The reaction RuCpEt(CO)2 → Ru(C5H5)Et(CO)* + CO* (RuCpEt(CO)2 = dicarbonyl(cyclopentadienyl)(ethyl)ruthenium) at a full inhibitor layer of aniline (bound by aniline → C6H6N* + ½ H2; 4.5 per nm²) on bare TiN(100) (1.78 nm² cell, gas at 10 Pa) was studied in transition-state theory on r2SCAN+rVV10 (remark: not checked against measurements; from a constrained structure, not a true saddle; the final products' energy is unknown; with estimated vibrations), where its log₁₀ of the net reaction rate per surface site (s⁻¹) at 150 °C, side reactions ignored equals -39.4, its log₁₀ of the net reaction rate per surface site (s⁻¹) at 250 °C, side reactions ignored equals -32.3 and its log₁₀ of the net reaction rate per surface site (s⁻¹) at 350 °C, side reactions ignored equals -27.4. Within rev-vdW-DF2//r2SCAN+rVV10, the reaction Hf(OtBu)4 → Hf(OtBu)3* + OtBu* (Hf(OtBu)4 = tetrakis(tert-butoxo)hafnium) on ruthenium (0001) surface with an ordered (2×2) oxygen adlayer in hcp hollows at 1/4 monolayer coverage (1.76 nm² of surface per supercell) (remark: r2SCAN+rVV10 missed its lab check on barriers; the saddle covers only part of the step; the saddle may be that of another motion) is found to have a transition-state energy referenced to the reactants at infinite separation of -1.17 eV. MoO2Cl2 adsorbed on a full inhibitor layer of (dimethylamino)trimethylsilane (bound by SiMe3(NMe2) + F* → C2H6N* + SiC3H9F; 2.5 per nm²) on a-HfO₂ with 6.7 F/nm² (1.19 nm² of surface per supercell) was studied in transition-state theory on optB88-vdW//r2SCAN+rVV10 (remark: not checked against measurements; one patch of a glass that a learned potential made; the slab has a lower form; with estimated vibrations), where its activation energy for molecular desorption from the Arrhenius equation at 400 °C equals 1.13 eV, its log10 of the molecular desorption rate constant in s⁻¹ at 250 °C equals 7.1, its log10 of the molecular desorption rate constant in s⁻¹ at 400 °C equals 9.5 and its log10 of the molecular desorption rate constant in s⁻¹ at 550 °C equals 11.1. Within optB88-vdW//r2SCAN+rVV10, Co(CO)3(NO) adsorbed on a full inhibitor layer of (dimethylamino)trimethylsilane (bound by SiMe3(NMe2) + H* → SiC3H9* + C2H7N; 2.8 per nm²), less one molecule per cell, on amorphous SiO₂ surface bearing 4.1 OH groups per nm² (1.45 nm² of surface per supercell) (remark: not checked against measurements; one patch of a glass that a learned potential made; the slab has a lower form) is found to have a molecular ΔE_ads (negative for binding) of -0.73 eV. Within transition-state theory on rev-vdW-DF2//r2SCAN+rVV10, the reaction N-H* + Ru(EtCp)2 → N-Ru(EtCp)* + EtCpH (Ru(EtCp)2 = bis(ethylcyclopentadienyl)ruthenium) at a full inhibitor layer of 1,2-ethanedithiol (bound by ethanedithiol + NH2* → C2H5S2* + NH3; 3.4 per nm²), less one molecule per cell, on a-Si₃N₄ with an areal density of 4.3 per nm² for NH₂ and 4.3 per nm² for NH (A = 1.16 nm², P = 10 Pa) (remark: not checked against measurements; a lower path may exist; an unconfirmed saddle; its edge-sharing tetrahedra may be unusually reactive; one patch of a glass that a learned potential made; the reference layer relaxed to a lower form; the slab has a lower form; with estimated vibrations) is found to have a log10(k/s⁻¹) from the adsorbed state at 250 °C of -14.1. Within transition-state theory on optB88-vdW//r2SCAN+rVV10, the reaction HfCl4 → HfCl3* + Cl* at a full inhibitor layer of phenol (bound by phenol → C6H5O* + ½ H2; 2.7 per nm²), less one molecule per cell, on pristine W(110) (A = 1.48 nm², P = 10 Pa) (remark: not checked against measurements; with estimated vibrations) is found to have an Arrhenius activation energy of the reaction from the adsorbed state at 250 °C of 0.80 eV, a log10(k/s⁻¹) from the adsorbed state at 250 °C of 5.4, a log10 of the back-reaction rate constant in s⁻¹ at 250 °C of 10.8 and a base-10 logarithm of the per-site forward rate in s⁻¹ at 250 °C, assuming no reverse reaction of 4.1. The reaction SiC4H11* → C4H9* + SiH* + H* at a full inhibitor layer of butylsilane (bound by SiH3(nBu) → SiC4H11* + ½ H2; 6.1 per nm²) on pristine Cu(111) (1.48 nm² of surface per supercell) was studied in rev-vdW-DF2//r2SCAN+rVV10 (remark: r2SCAN+rVV10 missed its lab check on layers' densities and losses; a higher saddle may lie on the way; a surface atom is also pulled from its site), where its activation barrier equals 2.02 eV. The reaction MoCl5 → MoCl4* + Cl* at a full inhibitor layer of 1,3-diisopropylimidazol-2-ylidene (bound by IiPr → C9H15N2* + ½ H2; 2.0 per nm²) on pristine Mo(110) (1.54 nm² of surface per supercell) was studied in optB88-vdW//r2SCAN+rVV10 (remark: not checked against measurements; the reference layer relaxed to a lower form), where its reaction energy with the products still adsorbed, referenced to the separated reactants equals -2.28 eV.